First-principles data

r2SCAN-D4/SMD//B3LYP-D4 gives F⁻-assisted Ge–Si bond oxidation by H2O2 in water for the Ge(SiH3)3-SiH3 cluster model of SiGe (+3 explicit H2O, [etchant] = 1 mol/L, preassociated, alternative to the lowest path, stepwise oxidation) (remark: this method missed its lab check; rough, as a constrained structure stands in for a saddle; ωB97M-V's barriers for Ge and SiGe are far above those from measured etch rates) a Gibbs free energy barrier at 25 °C (largest rise from the reactants or any preceding minimum) of 55.1 kJ mol⁻¹.

ωB97M-V/C-PCM//B3LYP-D4 gives the NH3-assisted hydrolysis of the Si–Si bond in the silicon cluster model SiH(SiH3)F-SiH3 in aqueous solution (explicit solvation by 3 further H2O, 1 mol dm⁻³ etchant, associative mechanism as an alternative to the lowest route found) (remark: this method missed its lab check) a Gibbs free energy barrier at 25 °C (largest rise from the reactants or any preceding minimum) of 53.7 kJ mol⁻¹.

ωB97M-V/SMD//B3LYP-D4 gives the aqueous oxidation of the Si-H bond of Si-H at a corner of a ten-atom cage cut from silicon and capped with H, as on a (111) face (a cluster model of silicon) by H2O2 with NH3 (multi-step oxidation pathway, 3 extra explicit waters, 1 mol L⁻¹ pre-associated etchant) (remark: this method missed its lab check; probably too high, as this functional overestimates saddles with a long O-O bond) a Gibbs free energy barrier at 25 °C (largest rise from the reactants or any preceding minimum) of 117.9 kJ mol⁻¹ and a log10 of the reaction rate per bond in 1/s from the Eyring equation at 25 °C with the preassociated etchant complex at 1 M of -7.9.

PBE0-D3(BJ)/SMD//B3LYP-D4 predicts that H2PO4⁻-mediated Si–N bond breaking in the Si(NHSiH3)(OH)2-NHSiH3 cluster model of silicon nitride in water (3 additional explicit water molecules, 1 M etchant, associative mechanism) (remark: this method missed its lab check; ωB97M-V's Si-N barriers are far below those from measured etch rates) has a Gibbs free energy barrier at 25 °C (largest rise from the reactants or any preceding minimum) of 54.8 kJ mol⁻¹ and a log₁₀(k_TST/s⁻¹) per bond (25 °C, [etchant] = 1 M) of 3.2.

ωB97M-V/SMD//B3LYP-D4 predicts that HF-induced splitting of In(OH)2(H2O)-PH2 (InP model cluster) at its In–P bond under aqueous conditions (4 additional explicit water molecules, 1 M etchant, pathway in which the metal first binds the incoming group) (remark: this method missed its lab check; the metal has fewer neighbors than in many solids, so may react far more easily than its film; the metal may hold too few waters; ωB97M-V's barriers on metals are below measured ones) has a Gibbs free energy barrier at 25 °C (largest rise from the reactants or any preceding minimum, including off-path minima) of 83.2 kJ mol⁻¹ and a log₁₀(k_TST/s⁻¹) per bond (25 °C, [etchant] = 1 M) of -1.8.

PBE0-D3(BJ)/SMD//B3LYP-D4 predicts that Si-N bond breaking by acid hydrolysis (H3O⁺ in water, Si3N4 cluster model Si(OH)3-NHSiH3) (4 additional explicit water molecules, 1 M etchant, associative mechanism) (remark: this method missed its lab check; ωB97M-V's Si-N barriers are far below those from measured etch rates) has a Gibbs free energy barrier at 25 °C (largest rise from the reactants or any preceding minimum) of 35.5 kJ mol⁻¹ and a log₁₀(k_TST/s⁻¹) per bond (25 °C, [etchant] = 1 M) of 6.6.

ωB97M-V/SMD//B3LYP-D4 predicts that the aqueous cleavage of the Al-Sb bond of AlCl2(H2O)-SbH2 (a cluster model of AlSb) by HF (3 further explicit waters, etchant at 1 mol/L, a path on which the metal first binds the new group) (remark: this method missed its lab check; the metal has fewer neighbors than in many solids, so may react far more easily than its film; the metal may hold too few waters; ωB97M-V's barriers on metals are below measured ones) has a Gibbs free energy barrier at 25 °C (largest rise from the reactants or any preceding minimum) of 39.6 kJ mol⁻¹ and a log₁₀(k_TST/s⁻¹) per bond (25 °C, [etchant] = 1 M) of 5.9.

PBE0-D3(BJ)/SMD//B3LYP-D4 gives H2O2-mediated Sn–O bond scission in the SnO model cluster Sn(OH)-OSnOH in water without cleavage of the etchant's O–O bond (with 3 extra explicit water molecules and 1 M etchant, via a direct route with no adduct, other than the lowest route identified) (remark: this method missed its lab check; the metal has fewer neighbors than in many solids, so may react far more easily than its film; the metal may hold too few waters; ωB97M-V's barriers on metals are below measured ones; forms with a further bridge, which can be much lower, were left out) a Gibbs free energy barrier at 25 °C (largest rise from the reactants or any preceding minimum) of 43.7 kJ mol⁻¹.

PBE0-D3(BJ)/SMD//B3LYP-D4 predicts that the aqueous oxidation of the Si-Ge bond of SiH2(GeH3)-GeH3 (a cluster model of SiGe) by peracetic acid with HF (3 further explicit waters, etchant at 1 mol/L, its parts already together, an alternative to the lowest path found, multistep oxidation) (remark: this method missed its lab check; rough, as a constrained structure stands in for a saddle; ωB97M-V's barriers for Ge and SiGe are far above those from measured etch rates) has a Gibbs free energy barrier at 25 °C (largest rise from the reactants or any preceding minimum) of 105.6 kJ mol⁻¹.

r2SCAN-D4/SMD//B3LYP-D4 gives In-P bond oxidation by H2O2 + H3O⁺ (aqueous, In(OH)2(H2O)-PH2 cluster as a model for InP) (multi-step oxidation pathway, 3 extra explicit waters, 1 mol L⁻¹ pre-associated etchant) (remark: this method missed its lab check; the metal has fewer neighbors than in many solids, so may react far more easily than its film; the metal may hold too few waters; ωB97M-V's barriers on metals are below measured ones) a Gibbs free energy barrier at 25 °C (largest rise from the reactants or any preceding minimum) of 60.4 kJ mol⁻¹ and a log10 of the reaction rate per bond in 1/s from the Eyring equation at 25 °C with the preassociated etchant complex at 1 M of 2.2.

ωB97M-V/SMD//B3LYP-D4 gives the aqueous Ge–Si oxidation reaction between H2O2 and the Ge(SiH3)(OH)2–SiH3 molecular cluster model of SiGe (1 mol L⁻¹ etchant, stepwise oxidation mechanism, no extra explicit waters) (remark: this method missed its lab check; ωB97M-V's barriers for Ge and SiGe are far above those from measured etch rates) a Gibbs free energy barrier at 25 °C (largest rise from the reactants or any preceding minimum) of 110.2 kJ mol⁻¹, a log₁₀(k_TST/s⁻¹) per bond (25 °C, [etchant] = 1 M) of -6.5 and a log10 of the bimolecular Eyring rate constant per bond (L mol⁻¹ s⁻¹, 25 °C, dilute limit) of -6.5.

ωB97M-V/SMD//B3LYP-D4 gives the reaction of water with Si(SiH3)3-Cl (a cluster model for silicon previously etched with a halogen) that breaks the Si-Cl bond in aqueous solution (in neat water with 2 additional explicit waters, associative route) (remark: this method missed its lab check) a Gibbs free energy barrier at 25 °C (largest rise from the reactants or any preceding minimum) of 30.8 kJ mol⁻¹ and a log₁₀(k_TST/s⁻¹) per bond (pure H₂O, 25 °C) of 7.4.

LC-ωPBE-D3(BJ)/SMD//B3LYP-D4 gives the aqueous cleavage of the Si-N bond of SiF3-N(SiH3)2 (a cluster model of silicon nitride) by F⁻ (6 further explicit waters, etchant at 1 mol/L, associative path) (remark: this method missed its lab check; ωB97M-V's Si-N barriers are far below those from measured etch rates) a Gibbs free energy barrier at 25 °C (largest rise from the reactants or any preceding minimum) of 37.4 kJ mol⁻¹ and a log₁₀(k_TST/s⁻¹) per bond (25 °C, [etchant] = 1 M) of 6.2.

PBE0-D3(BJ)/SMD//B3LYP-D4 gives the aqueous cleavage of the Ge-Ge bond of GeH2(GeH3)-GeH3 (a cluster model of germanium) by F⁻ (6 further explicit waters, etchant at 1 mol/L, an alternative to the lowest path found, direct path with no adduct) (remark: this method missed its lab check; rough, as a constrained structure stands in for a saddle; ωB97M-V's barriers for Ge and SiGe are far above those from measured etch rates) a Gibbs free energy barrier at 25 °C (largest rise from the reactants or any preceding minimum) of 156.0 kJ mol⁻¹.

ωB97M-V/C-PCM//B3LYP-D4 gives the aqueous oxidation of the Cd-S bond of Cd(OH)(H2O)2-SH (a cluster model of CdS) by Br2 (3 further explicit waters, etchant at 1 mol/L, multistep oxidation) (remark: this method missed its lab check; the metal has fewer neighbors than in many solids, so may react far more easily than its film; the metal may hold too few waters; ωB97M-V's barriers on metals are below measured ones) a Gibbs free energy barrier at 25 °C (largest rise from the reactants or any preceding minimum) of 35.6 kJ mol⁻¹ and a log₁₀(k_TST/s⁻¹) per bond (25 °C, [etchant] = 1 M) of 6.5.

r2SCAN-D4/SMD//B3LYP-D4 gives Si–Si oxidation by HO2⁻(aq) in silicon modeled as the Si(SiH3)(OH)2-SiH3 cluster (with 4 extra water molecules treated explicitly, 1 mol L⁻¹ etchant, oxidation via a multistep mechanism) (remark: this method missed its lab check) a Gibbs free energy barrier at 25 °C (largest rise from the reactants or any preceding minimum) of 34.9 kJ mol⁻¹ and a log₁₀(k_TST/s⁻¹) per bond (25 °C, [etchant] = 1 M) of 6.7.

r2SCAN-D4/SMD//B3LYP-D4 gives OH⁻-mediated Ge–O cleavage of Ge(OH)3-OSiH3, a cluster model of oxidized SiGe, in aqueous solution (explicit solvation by 4 further H2O, 1 mol dm⁻³ etchant, associative mechanism as an alternative to the lowest route found) (remark: this method missed its lab check) a Gibbs free energy barrier at 25 °C (largest rise from the reactants or any preceding minimum) of 28.1 kJ mol⁻¹.

r2SCAN-D4/SMD//B3LYP-D4 gives the aqueous cleavage of the Si-P bond of SiF3-PH2 (a cluster model of phosphorus-doped silicon) by OH⁻ (3 further explicit waters, etchant at 1 mol/L, associative path) (remark: this method missed its lab check) a Gibbs free energy barrier at 25 °C (largest rise from the reactants or any preceding minimum) of 52.7 kJ mol⁻¹ and a log₁₀(k_TST/s⁻¹) per bond (25 °C, [etchant] = 1 M) of 3.6.

ωB97M-V/C-PCM//B3LYP-D4 predicts that acid-mediated (H3O⁺) hydrolytic scission of the Si–O bond in aqueous SiF3-OSn(OH)3 (a molecular model of tin silicate) (explicit solvation by 3 further H2O, 1 mol dm⁻³ etchant, associative mechanism as an alternative to the lowest route found) (remark: this method missed its lab check; the metal has fewer neighbors than in many solids, so may react far more easily than its film; the metal may hold too few waters; forms with a further bridge, which can be much lower, were left out) has a Gibbs free energy barrier at 25 °C (largest rise from the reactants or any preceding minimum) of 43.8 kJ mol⁻¹.

PBE0-D3(BJ)/SMD//B3LYP-D4 gives the aqueous cleavage of the Zr-O bond of Zr(OSiH3)2(OH)-OSiH3 (a cluster model of a silicate of Zr) by water (3 further explicit waters, in pure water, hydrolysis) (remark: this method missed its lab check; the metal has fewer neighbors than in many solids, so may react far more easily than its film; the metal may hold too few waters; ωB97M-V's barriers on metals are below measured ones; forms with a further bridge, which can be much lower, were left out) a Gibbs free energy barrier at 25 °C (largest rise from the reactants or any preceding minimum) of 42.2 kJ mol⁻¹ and a log₁₀(k_TST/s⁻¹) per bond (pure H₂O, 25 °C) of 5.4.

LC-ωPBE-D3(BJ)/SMD//B3LYP-D4 gives the hydrolysis of the Ge-H bond of GeH2(SiH3)-H (a cluster model of SiGe) by water assisted by H3PO4 in aqueous solution (adduct-free direct pathway, 1 M etchant, 3 added explicit waters) (remark: this method missed its lab check; ωB97M-V's barriers for Ge and SiGe are far above those from measured etch rates) a Gibbs free energy barrier at 25 °C (largest rise from the reactants or any preceding minimum) of 157.6 kJ mol⁻¹ and a log₁₀(k_TST/s⁻¹) per bond (25 °C, [etchant] = 1 M) of -14.8.

PBE0-D3(BJ)/SMD//B3LYP-D4 gives OH⁻-mediated Si–Ge bond scission in the SiGe model cluster Si(OH)2F-GeH3 in water (3 additional explicit water molecules, 1 M etchant, associative mechanism) (remark: this method missed its lab check; ωB97M-V's barriers for Ge and SiGe are far above those from measured etch rates) a Gibbs free energy barrier at 25 °C (largest rise from the reactants or any preceding minimum) of 54.6 kJ mol⁻¹ and a log₁₀(k_TST/s⁻¹) per bond (25 °C, [etchant] = 1 M) of 3.2.

LC-ωPBE-D3(BJ)/SMD//B3LYP-D4 gives HBr-induced splitting of GeH2(OH)-SeGeH3 (GeSe model cluster) at its Ge–Se bond under aqueous conditions (direct mechanism with no adduct intermediate, 3 additional explicit waters, preformed etchant complex at 1 mol/L) (remark: this method missed its lab check; the vibrations don't confirm a saddle) a Gibbs free energy barrier at 25 °C (largest rise from the reactants or any preceding minimum) of 66.7 kJ mol⁻¹ and a log10 of the reaction rate per bond in 1/s from the Eyring equation at 25 °C with the preassociated etchant complex at 1 M of 1.1.

ωB97M-V/C-PCM//B3LYP-D4 predicts that the aqueous cleavage of the Ti-N bond of Ti(OH)3-NHTi(OH)3 (a cluster model of the oxidised surface of a nitride of Ti) by NH3 (3 further explicit waters, etchant at 1 mol/L, a path on which the metal first binds the new group) (remark: this method missed its lab check; the metal has fewer neighbors than in many solids, so may react far more easily than its film; the metal may hold too few waters; ωB97M-V's barriers on metals are below measured ones; forms with a further bridge, which can be much lower, were left out) has a Gibbs free energy barrier at 25 °C (largest rise from the reactants or any preceding minimum) of 21.2 kJ mol⁻¹ and a log₁₀(k_TST/s⁻¹) per bond (25 °C, [etchant] = 1 M) of 9.1.

r2SCAN-D4/SMD//B3LYP-D4 predicts that the wet acid-etch step hydrolysing the Hf-O bond of Hf(OH)3-OSi(OH)3, a cluster model of Hf silicate, with H3O⁺ in water (1 M etchant, +3 explicit H2O, hydrolytic cleavage) (remark: this method missed its lab check; the metal has fewer neighbors than in many solids, so may react far more easily than its film; the metal may hold too few waters; ωB97M-V's barriers on metals are below measured ones; forms with a further bridge, which can be much lower, were left out) has a Gibbs free energy barrier at 25 °C (largest rise from the reactants or any preceding minimum) of 52.3 kJ mol⁻¹ and a log₁₀(k_TST/s⁻¹) per bond (25 °C, [etchant] = 1 M) of 3.6.

r2SCAN-D4/SMD//B3LYP-D4 predicts that Si-O bond scission in Si(CH3)2(OH)-OSiH3 (low-k SiCOH cluster model) by aqueous F⁻ in the presence of NH4⁺ (3 extra explicit H2O, [preassociated etchant] = 1 M, associative mechanism) (remark: this method missed its lab check) has a Gibbs free energy barrier at 25 °C (largest rise from the reactants or any preceding minimum) of 71.8 kJ mol⁻¹ and a log10 of the reaction rate per bond in 1/s from the Eyring equation at 25 °C with the preassociated etchant complex at 1 M of 0.2.

ωB97M-V/C-PCM//B3LYP-D4 gives B–O bond cleavage in B(OH)2-OSi(OH)3 (a borosilicate glass cluster model) by HF2⁻ in aqueous solution (+1 explicit H2O, [etchant] = 1 M, associative route) (remark: this method missed its lab check; with so few waters the barrier may be far off) a Gibbs free energy barrier at 25 °C (largest rise from the reactants or any preceding minimum) of 47.3 kJ mol⁻¹ and a log₁₀(k_TST/s⁻¹) per bond (25 °C, [etchant] = 1 M) of 4.5.

r2SCAN-D4/SMD//B3LYP-D4 gives the cleavage of the Sn–O bond in the tin-oxo resist model cluster Sn(OH)3-OSn(OH)2CH3 by aqueous H3PO4 (extra explicit H2O: 3, etchant: 1 mol/L, path: alternative to lowest found, mechanism: metal binds incoming group first) (remark: this method missed its lab check; rough, as a constrained structure stands in for a saddle; the metal has fewer neighbors than in many solids, so may react far more easily than its film; the metal may hold too few waters; ωB97M-V's barriers on metals are below measured ones; forms with a further bridge, which can be much lower, were left out) a Gibbs free energy barrier at 25 °C (largest rise from the reactants or any preceding minimum) of 41.3 kJ mol⁻¹.

LC-ωPBE-D3(BJ)/SMD//B3LYP-D4 gives aqueous-phase Si–O bond scission by H3PO4 + H3O⁺ in the SiO2 model cluster Si(OH)2F-OSiH3 (3 extra explicit H2O, [preassociated etchant] = 1 M, associative mechanism) (remark: this method missed its lab check) a Gibbs free energy barrier at 25 °C (largest rise from the reactants or any preceding minimum) of 68.8 kJ mol⁻¹ and a log10 of the reaction rate per bond in 1/s from the Eyring equation at 25 °C with the preassociated etchant complex at 1 M of 0.7.

ωB97M-V/C-PCM//B3LYP-D4 gives the aqueous oxidation of the Ge-Si bond of Ge(GeH3)(SiH3)(OH)-SiH3 (a cluster model of SiGe) by HO2⁻ (3 further explicit waters, etchant at 1 mol/L, an alternative to the lowest path found, multistep oxidation) (remark: this method missed its lab check; ωB97M-V's barriers for Ge and SiGe are far above those from measured etch rates) a Gibbs free energy barrier at 25 °C (largest rise from the reactants or any preceding minimum) of 30.1 kJ mol⁻¹.

PBE0-D3(BJ)/SMD//B3LYP-D4 gives OH⁻-mediated In–As bond scission in the InAs model cluster In(OH)2(H2O)-AsH2 in water (cluster + 4 explicit waters, 1 mol dm⁻³ etchant, competing non-lowest path, hydrolytic cleavage) (remark: this method missed its lab check; the metal has fewer neighbors than in many solids, so may react far more easily than its film; the metal may hold too few waters; ωB97M-V's barriers on metals are below measured ones) a Gibbs free energy barrier at 25 °C (largest rise from the reactants or any preceding minimum) of 122.0 kJ mol⁻¹.

r2SCAN-D4/SMD//B3LYP-D4 predicts that HF2⁻/NH4⁺ attack on the Si–O bond of Si(NH2)2(OH)–OSiH3 (SiON cluster model) in water (3 extra explicit H2O, [preassociated etchant] = 1 M, associative mechanism) (remark: this method missed its lab check; probably overstates the barrier, as another protonated group would leave first) has a Gibbs free energy barrier at 25 °C (largest rise from the reactants or any preceding minimum) of 77.7 kJ mol⁻¹ and a log10 of the reaction rate per bond in 1/s from the Eyring equation at 25 °C with the preassociated etchant complex at 1 M of -0.8.